{"formula": "8H-silicon carbide", "case": "ε_[11-20] = -0.75%, uniaxial", "xc": "DFT-HSE06", "calculated smallest direct gap [eV]": 3.830, "expt.": "unstrained SiC (3C, F-43m): smallest direct gap = 6.0 eV (298 K)"}
{"formula": "AlGaP₂", "sg": "P3m1", "xc": "DFT-PBEsol", "mean atomic volume [Å³ per atom]": 20}
{"formula": "Sc7GaN8", "sg": "P-6m2", "xc": "DFT-PBEsol", "orientationally averaged effective hole mass (harmonic average) [m0]": 0.309}
{"formula": "La3AgGeS7", "sg": "P63", "case": "+2% biaxial strain in the (0001) plane", "xc": "DFT-r2SCAN", "conduction-band effective mass [m0]": 1.12}
{"formula": "BiIn₂Ag₂", "sg": "P3m1", "xc": "LDA (VWN)", "D(E) averaged from about 0.2 eV below to about 0.2 eV above E_F [states/eV per atom]": 0.408}
{"formula": "In₈N₇As", "sg": "Cm", "xc": "DFT-PBE", "remark": "doubtful: the k-mesh, or the interpolation on it, may be too coarse", "mean atomic volume [Å³ per atom]": 17}
{"formula": "CsCl-type TlCa", "case": "shear strain of +2.25% between the [001] and [110] directions", "xc": "PET-OMat-S (machine-learned potential)", "lowest zone-center optical phonon frequency (negative if imaginary) [1/cm]": 112.5}
{"formula": "NbHfN₂", "sg": "C2", "xc": "DFT-PBEsol", "formation energy [eV per atom]": -1.6}
{"formula": "In₂Cu₂Se₃S", "sg": "C2", "case": "ε_[010] = +1.6%, uniaxial", "xc": "WC", "energy difference ΔE with respect to the unstrained lattice [meV per atom]": 0.623, "uniaxial stress (+ tensile, − compressive) [GPa]": 0.545}
{"formula": "MoPAs", "sg": "Cm", "xc": "SevenNet-0 (machine-learned potential)", "remark": "without LO-TO splitting", "top zone-centre optical mode [1/cm]": 336}
{"formula": "Zn₃K₂P₂I₂", "sg": "Ima2", "xc": "DFT-PBE", "conduction-band effective mass [m0]": 0.25}
{"formula": "Cd2AsPTe6", "sg": "Cm", "case": "-0.75% uniaxial strain along [010]", "xc": "DFT (LDA)", "calculated E_gap [eV]": 0.0}